DFT results

α-vanadyl sulfate (space group P4/n, no. 85)
functional: r2SCAN+U+rVV10
remark: the magnetic order is undecided
total magnetic moment per atom: 0.14 μB/atom